the gas-phase reaction Ga(guan) → Ga + guan (guan: N,N'-diisopropyl-2-dimethylamidoguanidinato) was studied in a collision-limit estimate on CCSD(T)//PBE0-D3(BJ) (remark: not checked against measurements; the program warned about an electronic state), where its log10 of an upper bound on the high-pressure rate constant in s⁻¹ at 200 °C equals -23.1, its log10 of an upper bound on the high-pressure rate constant in s⁻¹ at 300 °C equals -16.0 and its log10 of an upper bound on the high-pressure rate constant in s⁻¹ at 400 °C equals -11.1.
free-standing monolayer 2H-WSe2 with Te replacing Se next to a vacancy of Se in the opposite Se plane was studied in r²SCAN+rVV10+SOC (remark: such values missed their lab check), where its (0/-) acceptor level above the valence band equals 1.28 eV, its (0/-) acceptor level below the conduction band equals 0.13 eV and its ε(0/-1) − E_vac equals -3.81 eV.
An O atom (neighbours Ga at 1.93 Å (which has 4 O), Zn at 1.97 Å (4 O), Zn at 1.99 Å (3 O), In at 2.16 Å (5 O); 2.54 Å from the defect) at an O vacancy (charge +2; the missing O was bonded to 1 Ga and 3 Zn; nearest metals Zn at 2.0 Å, Zn at 2.5 Å, Zn at 2.8 Å, Zn at 2.8 Å and Ga at 3.0 Å) in In-Ga-Zn oxide (amorphous, 1:3:6 metal atomic ratio) was studied in r²SCAN with a full core hole (remark: such values missed their lab check; a learned potential made the glass; includes a lasting rearrangement of the glass), where its O K-edge XAS onset shift vs. the same atom in the defect-free structure equals 0.04 eV and its O K-edge absorption centroid shift relative to the same atom without the defect equals -0.18 eV.
Within r²SCAN-D4/SMD//B3LYP-D4, aqueous-phase scission of the tungsten–oxygen bond in WO2(OH)-OWO2OH (a molecular model for WO3) by HBr (+3 explicit H2O, 1 M etchant in already associated form, alternative to the lowest route found, entering ligand binds the metal first) (remark: this method missed its lab check; the metal has fewer neighbors than in many solids, so may react far more easily than its film; the metal may hold too few waters; ωB97M-V's barriers on metals are below measured ones; forms with a further bridge, which can be much lower, were left out) is found to have a Gibbs free energy barrier at 25 °C (largest rise from the reactants or any preceding minimum) of 56.3 kJ mol⁻¹.
Within PBEsol on rescaled r²SCAN geometries, a freestanding (100) thin film (t = 1.95 nm) of titanium monosilicide (TiSi) (space group Pnma) (24 atomic layers thick, Ti surface and Si subsurface layers on each side, 0.86 Å apart before relaxation) (remark: not checked against measurements) is found to have a per-atom excess energy E_exc vs. bulk (0 K) of 0.244 eV/atom and an excess energy per unit nominal surface area at 0 K of 2.62 J/m^2.
Within optB88-vdW//rev-vdW-DF2, the P(CH3)3-covered Al/Cu-terminated η2-CuAl(001) surface (axes b < c < a) (simulation cell of 1.23 nm² in the surface plane) (remark: not checked against measurements) is found to have an average adsorption energy per adsorbate at a coverage of 0.8 nm⁻² (negative if bound) of -1.42 eV, an average adsorption energy per adsorbate at a coverage of 1.6 nm⁻² (negative if bound) of -1.40 eV, an average adsorption energy per adsorbate at a coverage of 2.4 nm⁻² (negative if bound) of -1.32 eV and an average adsorption energy per adsorbate at a coverage of 3.2 nm⁻² (negative if bound) of -1.12 eV.
CH3CH2I* dissociation to CH2CH2I* and H* on Rh(111) with 1.9 preadsorbed methylcyclopentadienyl groups per nm² (simulation cell of 1.57 nm² in the surface plane) was studied in RPBE//rev-vdW-DF2 (remark: only an estimate, as no saddle converged; a reactant or product has no intact minimum; further bonds break past the saddle; the reactant is unbound in this method, so this means little), where its intrinsic activation energy of the surface step, from the adsorbed reactant equals 1.32 eV.
the reaction Ti(N(CH3)2)3Cp(g) + 8 Al(CH3)2Cl(g) + 9/2 H2(g) → Al3Ti(s) + AlCp(g) + 4 Al(CH3)Cl2(g) + 3 HCN(g) + 15 CH4(g) was studied in CCSD(T) with measured sublimation enthalpies and rev-vdW-DF2's formation energy of the solid, where its 298 K reaction enthalpy equals -2.40 eV.
a Ga adatom on bare TiN(100) was studied in rev-vdW-DF2 (remark: the same calculation in r2SCAN+rVV10 missed its lab check on barriers; the program warned about an electronic state), where its E_d (hopping, easiest direction) equals 0.299 eV.
the reaction NiCp(NO)* → Ni(Cp)* + NO* on Al/Ni-terminated NiAl(110) precovered with 4.3 C2H5 per nm² (0.94 nm² cell) was studied in RPBE//rev-vdW-DF2 (remark: the layer rearranges into a higher form than its reference, and a lower one may exist; the barrier may be too high, as the path starts above the reactants' lowest state; the reactant is unbound in this method, so this means little), where its intrinsic activation energy of the surface step, from the adsorbed reactant equals 0.80 eV.
the reaction Mo(cyclo[CCHCHCHCHCH])* → Mo* + cyclo[CCHCHCHCHCH]* on Mo/Si-terminated tetragonal MoSi2(110) was studied in RPBE//rev-vdW-DF2 (remark: this method puts whole depositions too far uphill), where its Δ_rE for separately adsorbed species equals 1.63 eV.
The band of the antisymmetric C-H stretch of CH3 bonded to Al (2 modes per cell) at the reacting site after the step AlMe3 → AlMe2* + Me* on (2×2)-O/Ru(0001), 0.25 ML in hcp hollow sites (lateral cell size 1.0 nm²) was studied in rev-vdW-DF2 (remark: the product may have lower forms), where its mean internuclear distance r of the bonds taking part in the stretch equals 1.103 angstrom.
Within r²SCAN, a vacancy–Ga defect pair (v_O–Ga_Al) in alpha-aluminium oxide (N↑ − N↓ equivalent to 0 μB at q = +2 and 1 μB at q = +1, higher-lying local minimum at q = +2) (remark: one charge is never the lowest (negative U); this method missed its lab check) is found to have a (2+/+) double donor level above the valence band of 2.32 eV and a (2+/+) double donor level below the conduction band of 4.83 eV.
Within HISS, Ti on Si's site near the interface of SiO2 on Si(001) (model 3) (1.6 Å into the amorphous SiO2 from interface 2, at a site bonded to 4 O) (remark: one site in one model; shallow levels aren't counted) is found to have an equilibrium charge state for any Fermi level position in the Si gap of 0.00 e.
Within transition-state theory with Eckart tunneling on r²SCAN-D4//ωB97X-D3(BJ), the gas-phase protolysis MoO2(acac)2 + CH3CH(CH3)OH → MoO2(CH3CH(CH3)O)(acac) + Hacac (Hacac: acetylacetone (enol), acac: acetylacetonate) (remark: the same calculation in ωB97M-V missed its lab check on rates; overstated, as the saddle lies below the reactants) is found to have a log₁₀[k_∞(100 °C)/(cm³ molec⁻¹ s⁻¹)] of -12.6, a log₁₀[k_∞(200 °C)/(cm³ molec⁻¹ s⁻¹)] of -13.4, a log₁₀[k_∞(300 °C)/(cm³ molec⁻¹ s⁻¹)] of -13.8 and a log₁₀[k_∞(400 °C)/(cm³ molec⁻¹ s⁻¹)] of -14.1.
Within LC-ωPBE-D3(BJ)/SMD//B3LYP-D4, the reaction between HF and Sc(OH)2(OScCl2(H2O))(H2O) in water yielding ScFCl2(H2O) and Sc(OH)3(H2O) (purely implicit solvation in pure water, undissociated molecules at 1 M) (remark: checked against only a few measurements; the continuum hydrates HF too weakly) is found to have a Gibbs free energy change for the reaction at 25 °C of -18.1 kJ mol⁻¹.
Within DD-PBE0 on r²SCAN geometries, an extra Mn atom in amorphous Al2O3 (mean over cells' lowest sites) (remark: not checked against measurements; a learned potential made the glass; an electronic state is unsure; this method may prefer other sites) is found to have a (2+/0) transition level above the valence band of 5.69 eV.
Zn on Si's site in Si2CN4 (space group Aea2) was studied in r²SCAN with HSE06 band edges + a polaron self-interaction correction (remark: such peaks were too low in GaN), where its emission maximum assuming radiative electron capture by a center of charge -1 equals 2.66 eV.
Within HISS, an O–Hf defect pair (O_i–Hf_Si) in β-trisilicon tetranitride (N↑ − N↓ equivalent to 1 μB at q = -1 and 0 μB at q = -2, higher-lying local minimum at q = -2) (remark: one charge is never the lowest (negative U); such barriers missed their lab check, and real ones can be far lower) is found to have a classical electron capture barrier at charge -1 from the configuration coordinate diagram of 0.62 eV, a nonradiative electron capture barrier in the Marcus approximation, charge state -1 before capture of 0.92 eV and a Marcus barrier for hole capture in charge state -2 of 0.27 eV.
Within r²SCAN, aluminium nitride (AlN) (space group F-43m) ((111)[-1-12] shear loading, all other σ_ij = 0) (remark: past the first instability in r2SCAN) is found to have a relative volume change at 21% shear strain of -0.8 %, a relative volume change at 24.5% shear strain of -1.1 %, a relative volume change at 28% shear strain of -1.4 %, a relative volume change at 31.5% shear strain of -1.9 %, a relative volume change at 35% shear strain of -2.5 % and a relative volume change at 38.5% shear strain of -3.3 %.
Within r²SCAN-D4//ωB97X-D3(BJ), the gas-phase conversion of Rh(NH2)2F4 to Rh(NH2)3F3 via protonolysis by NH3 with release of HF (remark: the same calculation in ωB97M-V missed its lab check on activation energies; spin-contaminated; part of the path wasn't followed, so the barrier may be higher) is found to have an enthalpy of activation at 298 K (doublet pathway, from separated reactants) of 95.0 kJ mol⁻¹.
Within LDA, 5-layer AbACaCAbABcBCaC MoSe2 (stacking listed bottom to top, anions in uppercase) (remark: not checked against measurements) is found to have a distance between neighboring atomic planes at the interface of layers 1 and 2 from the bottom of 3.042 angstrom, a distance between neighboring atomic planes at the interface of layers 2 and 3 from the bottom of 3.049 angstrom, a distance between neighboring atomic planes at the interface of layers 3 and 4 from the bottom of 3.047 angstrom and a distance between neighboring atomic planes at the interface of layers 4 and 5 from the bottom of 3.039 angstrom.
Random substitution of silicon by antimony in titanium disilicide (TiSi2) (space group Fddd) (2.9 defects per 100 lattice sites, i.e. 4% of the Si sublattice, static lattice, directionally averaged) was studied in PBEsol + Kubo-Greenwood (remark: the extrapolation to zero broadening is over 20% unsure; may be somewhat high, as the method gives the perfect crystal a resistivity too), where its residual electrical resistivity equals 4.9 micro-ohm cm and its specific residual resistivity of the defects ρ_0/c equals 1.7 μΩ cm per % of sites.
Os on Ti's site in tetragonal SrTiO3 (space group I4/mcm) (net spin 1 μB at charge -1 and 0 μB at charge -2) was studied in HISS (remark: depends on the cell's size; may include a distortion of the host itself), where its ΔQ (-1/-2) equals 1.62 amu^½ Å and its maximum displacement of any atom between the q = -1 and q = -2 geometries equals 0.07 angstrom.